Calculated properties

crystal  case  functional  force pulling the W back (at 157.01 fs) [eV/Å]  force pulling the W back (at 199.51 fs) [eV/Å]  force pulling the W back (at 245.27 fs) [eV/Å]
clean W(110) surface after addition of 4.7 F/nm²  recoil ejection of W from the surface, W given 11.67 eV along the outward surface normal, 10 W-W and 1 W-F bonds to the rest of the surface, Δz = 1.59 Å below the highest atom, 0.85 nm² cell, 0 K, single run  r²SCAN molecular dynamics  0.97  0.73  0.32